{"formula": "breakdown of NH2NH already adsorbed on rhodium (211) into NH2* and NH*", "xc": "harmonic transition-state theory on r²SCAN+rVV10//rev-vdW-DF2", "remark": "the same calculation in rev-vdW-DF2 missed its lab check on barriers; the slab's lower magnetic state isn't used", "log10 of the forward rate constant in s⁻¹ (200 °C)": 6.8, "log10 of the forward rate constant in s⁻¹ (300 °C)": 8.0, "log10 of the forward rate constant in s⁻¹ (400 °C)": 8.9, "log10 of the backward rate constant in s⁻¹ (300 °C, per site at unit coverages)": -7.4}
{"formula": "the reaction TaBr5* + SiCl3* → TaBr4* + SiBrCl3* on Si-terminated TaSi2(10-12)", "xc": "harmonic transition-state theory on RPBE//rev-vdW-DF2", "remark": "the surface itself rearranges; the barrier may be far too high, as the path may not begin at the reactant's lowest pose; only an estimate, as no saddle converged", "log10 of the forward rate constant in s⁻¹ (200 °C, per site at unit coverages)": 0.3, "log10 of the forward rate constant in s⁻¹ (300 °C, per site at unit coverages)": 2.5, "log10 of the forward rate constant in s⁻¹ (400 °C, per site at unit coverages)": 4.1, "log10 of the backward rate constant in s⁻¹ (300 °C, per site at unit coverages)": 0.8}
{"formula": "SiClOC(CH3)(CHC(CH3)(O))(a) fragmentation to acac(a) + SiCl(a) on (011)-oriented, Si-terminated RhSi (MnP type, axes chosen so that b < a < c)", "case": "acac: acetylacetonate", "xc": "harmonic transition-state theory on r²SCAN+rVV10//rev-vdW-DF2", "remark": "the same calculation in rev-vdW-DF2 missed its lab check on barriers", "log10 of the forward rate constant in s⁻¹ (200 °C)": -1.6, "log10 of the forward rate constant in s⁻¹ (300 °C)": 1.2, "log10 of the forward rate constant in s⁻¹ (400 °C)": 3.3, "log10 of the backward rate constant in s⁻¹ (300 °C, per site at unit coverages)": 10.0}
{"formula": "SiFI3(ads) → SiI3(ads) + F(ads) on Si-terminated NiSi2(111)", "xc": "harmonic transition-state theory on rev-vdW-DF2", "remark": "this method missed its lab check on barriers; the path may rise further; only an estimate, as no saddle converged", "log10 of the forward rate constant in s⁻¹ (200 °C)": 9.1, "log10 of the forward rate constant in s⁻¹ (300 °C)": 9.7, "log10 of the forward rate constant in s⁻¹ (400 °C)": 10.1, "log10 of the backward rate constant in s⁻¹ (300 °C, per site at unit coverages)": -0.1, "log10 of the reaction probability per collision from the gas (300 °C)": -2.2}
{"formula": "reaction TaI5* + AlH3* → AlH3I* + TaI4* on the Al-terminated Al3Ta(110) surface", "xc": "harmonic transition-state theory on RPBE//rev-vdW-DF2", "remark": "further bonds break past the saddle", "log10 of the forward rate constant in s⁻¹ (200 °C, per site at unit coverages)": 6.6, "log10 of the forward rate constant in s⁻¹ (300 °C, per site at unit coverages)": 7.6, "log10 of the forward rate constant in s⁻¹ (400 °C, per site at unit coverages)": 8.3, "log10 of the backward rate constant in s⁻¹ (300 °C, per site at unit coverages)": -3.0}
{"formula": "adsorbed Si3H8 + adsorbed Cl → adsorbed SiH3SiH2SiH2 + adsorbed HCl on Si-terminated C54-TiSi2(111)", "xc": "harmonic transition-state theory on rev-vdW-DF2", "remark": "this method missed its lab check on barriers", "log10 of the forward rate constant in s⁻¹ (200 °C, per site at unit coverages)": 1.3, "log10 of the forward rate constant in s⁻¹ (300 °C, per site at unit coverages)": 3.4, "log10 of the forward rate constant in s⁻¹ (400 °C, per site at unit coverages)": 4.9, "log10 of the backward rate constant in s⁻¹ (300 °C, per site at unit coverages)": 8.0}
{"formula": "surface reaction AlI3* + ScI3* ⟶ AlI4* + ScI2* on the Al/Sc-terminated Al3Sc(111) slab", "xc": "harmonic transition-state theory on r²SCAN+rVV10//rev-vdW-DF2", "remark": "the same calculation in rev-vdW-DF2 missed its lab check on barriers; the barrier may be too low, as DFT didn't follow the whole path; only an estimate, as no saddle converged", "log10 of the forward rate constant in s⁻¹ (200 °C, per site at unit coverages)": -5.4, "log10 of the forward rate constant in s⁻¹ (300 °C, per site at unit coverages)": -2.1, "log10 of the forward rate constant in s⁻¹ (400 °C, per site at unit coverages)": 0.1}
{"formula": "reaction SiCH3* + H* → CH4* + Si* on Si-terminated TiSi(210) (axes b < c < a)", "xc": "harmonic transition-state theory on rev-vdW-DF2", "remark": "this method missed its lab check on barriers; a lower path, on which other bonds change too, may exist", "log10 of the forward rate constant in s⁻¹ (200 °C, per site at unit coverages)": -7.7, "log10 of the forward rate constant in s⁻¹ (300 °C, per site at unit coverages)": -3.8, "log10 of the forward rate constant in s⁻¹ (400 °C, per site at unit coverages)": -1.1, "log10 of the backward rate constant in s⁻¹ (300 °C, per site at unit coverages)": -5.9}
{"formula": "reaction step from Al(CH3)3I* and MoO2I* to Al(CH3)2I* and MoO2(CH3)I* on the Mo(321) facet", "xc": "harmonic transition-state theory on RPBE//rev-vdW-DF2", "remark": "only an estimate, as no saddle converged; further bonds break past the saddle", "log10 of the forward rate constant in s⁻¹ (200 °C, per site at unit coverages)": -4.6, "log10 of the forward rate constant in s⁻¹ (300 °C, per site at unit coverages)": -1.8, "log10 of the forward rate constant in s⁻¹ (400 °C, per site at unit coverages)": 0.3, "log10 of the backward rate constant in s⁻¹ (300 °C, per site at unit coverages)": -8.5}
{"formula": "cyclo[CH2CH2CH2CH2CHCH]* + * → cyclo[CH2CH2CH2CHCHCH]* + H* over Cu(111)", "xc": "harmonic transition-state theory on optB88-vdW//rev-vdW-DF2", "remark": "the same calculation in rev-vdW-DF2 missed its lab check on barriers", "log10 of the forward rate constant in s⁻¹ (200 °C)": 1.4, "log10 of the forward rate constant in s⁻¹ (300 °C)": 3.3, "log10 of the forward rate constant in s⁻¹ (400 °C)": 4.7, "log10 of the backward rate constant in s⁻¹ (300 °C, per site at unit coverages)": 8.7, "log10 of the reaction probability per collision from the gas (300 °C)": -6.8}
{"formula": "CH3CHCH(ads) → CH2CHCH(ads) + H(ads) on HfN(100) with mixed Hf/N termination", "xc": "harmonic transition-state theory on rev-vdW-DF2", "remark": "this method missed its lab check on barriers; the program warned about an electronic state", "log10 of the forward rate constant in s⁻¹ (200 °C)": 0.7, "log10 of the forward rate constant in s⁻¹ (300 °C)": 2.6, "log10 of the forward rate constant in s⁻¹ (400 °C)": 4.0, "log10 of the backward rate constant in s⁻¹ (300 °C, per site at unit coverages)": 0.9}
{"formula": "reaction Ru(cymene)(chd)* → Ru(cyclo[C(C(CH3)2)CHCHC(CH3)CHCH])(chd)* + H* on Ru(0001)", "case": "chd: 1,3-cyclohexadiene, cymene: p-cymene", "xc": "harmonic transition-state theory on optB88-vdW//rev-vdW-DF2", "remark": "the same calculation in rev-vdW-DF2 missed its lab check on barriers", "log10 of the forward rate constant in s⁻¹ (200 °C)": 10.5, "log10 of the forward rate constant in s⁻¹ (300 °C)": 10.9, "log10 of the forward rate constant in s⁻¹ (400 °C)": 11.3, "log10 of the reaction probability per collision from the gas (300 °C)": 0.0}
{"formula": "surface reaction Al(CH3)F2* → Al(CH3)F* + F* on the Al-terminated γ-TiAl(110) surface", "xc": "harmonic transition-state theory on rev-vdW-DF2", "remark": "this method missed its lab check on barriers", "log10 of the forward rate constant in s⁻¹ (200 °C)": 6.8, "log10 of the forward rate constant in s⁻¹ (300 °C)": 7.9, "log10 of the forward rate constant in s⁻¹ (400 °C)": 8.7, "log10 of the backward rate constant in s⁻¹ (300 °C, per site at unit coverages)": 11.1, "log10 of the reaction probability per collision from the gas (300 °C)": 0.0}
{"formula": "C6* (chain) → CCCC* + C2* on Si-terminated CoSi2(111)", "case": "chain-C6: a chain of bare carbon atoms", "xc": "harmonic transition-state theory on r²SCAN+rVV10//rev-vdW-DF2", "remark": "the same calculation in rev-vdW-DF2 missed its lab check on barriers; the surface itself rearranges", "log10 of the forward rate constant in s⁻¹ (200 °C)": 0.9, "log10 of the forward rate constant in s⁻¹ (300 °C)": 3.2, "log10 of the forward rate constant in s⁻¹ (400 °C)": 4.8, "log10 of the backward rate constant in s⁻¹ (300 °C, per site at unit coverages)": 4.5}
{"formula": "reaction HI* + O* → OH* + I* on Si-terminated NbSi2(10-12)", "xc": "harmonic transition-state theory on r²SCAN+rVV10//rev-vdW-DF2", "remark": "the same calculation in rev-vdW-DF2 missed its lab check on barriers; the surface itself rearranges", "log10 of the forward rate constant in s⁻¹ (200 °C, per site at unit coverages)": 11.5, "log10 of the forward rate constant in s⁻¹ (300 °C, per site at unit coverages)": 11.6, "log10 of the forward rate constant in s⁻¹ (400 °C, per site at unit coverages)": 11.7, "log10 of the backward rate constant in s⁻¹ (300 °C, per site at unit coverages)": 1.6}
{"formula": "dissociation of adsorbed SiH3I into adsorbed SiH2I and an adsorbed H atom on Si-terminated PtSi(011) (axes b < a < c)", "xc": "harmonic transition-state theory on r²SCAN+rVV10//rev-vdW-DF2", "remark": "the same calculation in rev-vdW-DF2 missed its lab check on barriers", "log10 of the forward rate constant in s⁻¹ (200 °C)": 8.4, "log10 of the forward rate constant in s⁻¹ (300 °C)": 9.0, "log10 of the forward rate constant in s⁻¹ (400 °C)": 9.5, "log10 of the backward rate constant in s⁻¹ (300 °C, per site at unit coverages)": -3.8, "log10 of the reaction probability per collision from the gas (300 °C)": -2.0}
{"formula": "the reaction IrCl2* → IrCl* + Cl* on Al/Ir-terminated IrAl(110)", "xc": "harmonic transition-state theory on optB88-vdW//rev-vdW-DF2", "remark": "the same calculation in rev-vdW-DF2 missed its lab check on barriers; only an estimate, as no saddle converged", "log10 of the forward rate constant in s⁻¹ (200 °C)": 10.1, "log10 of the forward rate constant in s⁻¹ (300 °C)": 10.7, "log10 of the forward rate constant in s⁻¹ (400 °C)": 11.0, "log10 of the backward rate constant in s⁻¹ (300 °C, per site at unit coverages)": 9.2}
{"formula": "reaction MoCp2* + H* → Mo(Cp)* + CpH* on Si-terminated tetragonal MoSi2(112)", "xc": "harmonic transition-state theory on rev-vdW-DF2", "remark": "this method missed its lab check on barriers; the surface itself rearranges; the saddle is only one stage's, and another may be higher; DFT didn't follow the whole path", "log10 of the forward rate constant in s⁻¹ (200 °C, per site at unit coverages)": -0.3, "log10 of the forward rate constant in s⁻¹ (300 °C, per site at unit coverages)": 2.0, "log10 of the forward rate constant in s⁻¹ (400 °C, per site at unit coverages)": 3.6, "log10 of the backward rate constant in s⁻¹ (300 °C, per site at unit coverages)": -14.7}
{"formula": "AlCl3I(a) → AlCl2I(a) + Cl(a) on the Al-terminated (001) face of θ-CuAl2", "xc": "harmonic transition-state theory on RPBE//rev-vdW-DF2", "log10 of the forward rate constant in s⁻¹ (200 °C)": 10.9, "log10 of the forward rate constant in s⁻¹ (300 °C)": 11.2, "log10 of the forward rate constant in s⁻¹ (400 °C)": 11.5, "log10 of the backward rate constant in s⁻¹ (300 °C, per site at unit coverages)": 7.8}
{"formula": "SiH2Br(ads) → SiHBr(ads) + H(ads) on Si-terminated Mo3Si(110)", "xc": "harmonic transition-state theory on RPBE//rev-vdW-DF2", "log10 of the forward rate constant in s⁻¹ (200 °C)": 8.1, "log10 of the forward rate constant in s⁻¹ (300 °C)": 9.0, "log10 of the forward rate constant in s⁻¹ (400 °C)": 9.6, "log10 of the backward rate constant in s⁻¹ (300 °C, per site at unit coverages)": 10.2}
{"formula": "the reaction CH3NH2* → CH2NH2* + H* on Ni-terminated δ-Ni2Si(100) (axes b < a < c)", "xc": "harmonic transition-state theory on r²SCAN+rVV10//rev-vdW-DF2", "remark": "the same calculation in rev-vdW-DF2 missed its lab check on barriers", "log10 of the forward rate constant in s⁻¹ (200 °C)": 2.5, "log10 of the forward rate constant in s⁻¹ (300 °C)": 4.2, "log10 of the forward rate constant in s⁻¹ (400 °C)": 5.3, "log10 of the backward rate constant in s⁻¹ (300 °C, per site at unit coverages)": 8.5, "log10 of the reaction probability per collision from the gas (300 °C)": 0.0}
{"formula": "Cl–H bond scission of HCl* to Cl* + H* over the Si termination of Mo5Si3(110)", "xc": "harmonic transition-state theory on r²SCAN+rVV10//rev-vdW-DF2", "remark": "the same calculation in rev-vdW-DF2 missed its lab check on barriers", "log10 of the forward rate constant in s⁻¹ (200 °C)": 11.6, "log10 of the forward rate constant in s⁻¹ (300 °C)": 11.6, "log10 of the forward rate constant in s⁻¹ (400 °C)": 11.6, "log10 of the backward rate constant in s⁻¹ (300 °C, per site at unit coverages)": -4.5, "log10 of the reaction probability per collision from the gas (300 °C)": -0.5}
{"formula": "reaction O2* → 2 O* on Ru/Si-terminated CsCl-type RuSi(110)", "xc": "harmonic transition-state theory on r²SCAN+rVV10//rev-vdW-DF2", "remark": "the same calculation in rev-vdW-DF2 missed its lab check on barriers; it probably has a faster way to split; no saddle was found on the path", "log10 of the forward rate constant in s⁻¹ (200 °C)": 13.0, "log10 of the forward rate constant in s⁻¹ (300 °C)": 13.1, "log10 of the forward rate constant in s⁻¹ (400 °C)": 13.1, "log10 of the backward rate constant in s⁻¹ (300 °C, per site at unit coverages)": -21.6, "log10 of the reaction probability per collision from the gas (300 °C)": 0.0}
{"formula": "breakdown of CHNH2 already adsorbed on nickel (111) into NH2* and CH*", "xc": "harmonic transition-state theory on optB88-vdW//rev-vdW-DF2", "remark": "the same calculation in rev-vdW-DF2 missed its lab check on barriers", "log10 of the forward rate constant in s⁻¹ (200 °C)": 5.6, "log10 of the forward rate constant in s⁻¹ (300 °C)": 7.0, "log10 of the forward rate constant in s⁻¹ (400 °C)": 8.0, "log10 of the backward rate constant in s⁻¹ (300 °C, per site at unit coverages)": 2.3}
{"formula": "CH3CH(CH3)NCCHNC(CH3)CH3* dissociation into CH3CH(CH3)NCCH* and CH3C(CH3)N* on the Co/Si-terminated CoSi(100) surface", "xc": "harmonic transition-state theory on rev-vdW-DF2", "remark": "this method missed its lab check on barriers; the barrier may be too low, as DFT didn't follow the whole path", "log10 of the forward rate constant in s⁻¹ (200 °C)": -1.3, "log10 of the forward rate constant in s⁻¹ (300 °C)": 1.3, "log10 of the forward rate constant in s⁻¹ (400 °C)": 3.1, "log10 of the backward rate constant in s⁻¹ (300 °C, per site at unit coverages)": -2.0, "log10 of the reaction probability per collision from the gas (300 °C)": 0.0}
{"formula": "the reaction Ir(CH2CHCHCH2)(Cp)* + O* → Ir(Cp)* + CH2CHCHCH2O* on Ir(211)", "xc": "harmonic transition-state theory on optB88-vdW//rev-vdW-DF2", "remark": "the same calculation in rev-vdW-DF2 missed its lab check on barriers; the barrier may be far too high, as the path may not begin at the reactant's lowest pose; only an estimate, as no saddle converged", "log10 of the forward rate constant in s⁻¹ (200 °C, per site at unit coverages)": -7.6, "log10 of the forward rate constant in s⁻¹ (300 °C, per site at unit coverages)": -3.6, "log10 of the forward rate constant in s⁻¹ (400 °C, per site at unit coverages)": -0.9, "log10 of the backward rate constant in s⁻¹ (300 °C, per site at unit coverages)": -12.9}
{"formula": "cyclo[CCCHCHCH]* ⟶ CCHCHCHC* on CoAl(110) with mixed Al/Co termination", "xc": "harmonic transition-state theory on rev-vdW-DF2", "remark": "this method missed its lab check on barriers", "log10 of the forward rate constant in s⁻¹ (200 °C)": 8.0, "log10 of the forward rate constant in s⁻¹ (300 °C)": 8.8, "log10 of the forward rate constant in s⁻¹ (400 °C)": 9.5, "log10 of the backward rate constant in s⁻¹ (300 °C)": -1.6}
{"formula": "the reaction Ti(N(CH3)2)2* + H* → Ti(N(CH3)2)* + HN(CH3)2* on Si/Ti-terminated Ti5Si3(0001)", "xc": "harmonic transition-state theory on r²SCAN+rVV10//rev-vdW-DF2", "remark": "the same calculation in rev-vdW-DF2 missed its lab check on barriers; run without spin, with rev-vdW-DF2's change with spin added; the program warned about an electronic state; the saddle is only one stage's, and another may be higher; DFT didn't follow the whole path", "log10 of the forward rate constant in s⁻¹ (200 °C, per site at unit coverages)": -10.9, "log10 of the forward rate constant in s⁻¹ (300 °C, per site at unit coverages)": -6.5, "log10 of the forward rate constant in s⁻¹ (400 °C, per site at unit coverages)": -3.4, "log10 of the backward rate constant in s⁻¹ (300 °C, per site at unit coverages)": 9.3}
{"formula": "reaction of adsorbed MoO(OH)Br2 with adsorbed H to produce adsorbed MoOBr2 and H2O on the Mo/N-terminated (001) surface of β-Mo2N", "xc": "harmonic transition-state theory on r²SCAN+rVV10//rev-vdW-DF2", "remark": "the same calculation in rev-vdW-DF2 missed its lab check on barriers; the saddle is only one stage's, and another may be higher; DFT didn't follow the whole path", "log10 of the forward rate constant in s⁻¹ (200 °C, per site at unit coverages)": -8.6, "log10 of the forward rate constant in s⁻¹ (300 °C, per site at unit coverages)": -4.7, "log10 of the forward rate constant in s⁻¹ (400 °C, per site at unit coverages)": -2.0, "log10 of the backward rate constant in s⁻¹ (300 °C, per site at unit coverages)": 9.2}
{"formula": "reaction O2* → 2 O* on Sc/Si-terminated ScSi(010) (axes c < a < b)", "xc": "harmonic transition-state theory on rev-vdW-DF2", "remark": "this method missed its lab check on barriers; the program warned about an electronic state; it probably has a faster way to split", "log10 of the forward rate constant in s⁻¹ (200 °C)": 10.5, "log10 of the forward rate constant in s⁻¹ (300 °C)": 10.9, "log10 of the forward rate constant in s⁻¹ (400 °C)": 11.3, "log10 of the backward rate constant in s⁻¹ (300 °C, per site at unit coverages)": -23.5, "log10 of the reaction probability per collision from the gas (300 °C)": 0.0}
{"formula": "CHC(ads) → CH(ads) + C(ads) on Co(0001)", "xc": "harmonic transition-state theory on r²SCAN+rVV10//rev-vdW-DF2", "remark": "the same calculation in rev-vdW-DF2 missed its lab check on barriers; its magnetic state may differ from rev-vdW-DF2's", "log10 of the forward rate constant in s⁻¹ (200 °C)": -6.2, "log10 of the forward rate constant in s⁻¹ (300 °C)": -2.9, "log10 of the forward rate constant in s⁻¹ (400 °C)": -0.5, "log10 of the backward rate constant in s⁻¹ (300 °C, per site at unit coverages)": 7.8}